Crystal; Symmetry; Case; Method; Remark; Result
tetragonal Mn6ZnGaN2; P4/mmm, No. 123; (100) surface; r2SCAN meta-GGA; on the Mn2ZnGa side of (100), next to Mn; "r2SCAN H2(g) dissociative chemisorption barrier 0.19 eV; r²SCAN transition state energy for dissociative chemisorption of H2 0.19 eV"
rhombohedral La3O3Se; R-3, No. 148; (11-23) surface; the study of a molecule's splitting in DFT (r2SCAN, on a path from the gas that only a learned potential relaxed); on (11−23); r2SCAN H2(g) dissociative chemisorption barrier 0 eV